Compound, Space group, Method, Result
domeykite (tricopper arsenide), -, DFT (r2SCAN), shear modulus 42 GPa
Sn4O7, P21/c, DFT (r2SCAN), shear modulus 49 GPa; Young's modulus 117 GPa
MAX-phase V₂GaN, -, DFT (r2SCAN), shear modulus 111 GPa; Young's modulus 270 GPa
palladium hafnium sulfide (Pd₂HfS₄), I4₁/a, DFT (r2SCAN), shear modulus 42 GPa; Young's modulus 113 GPa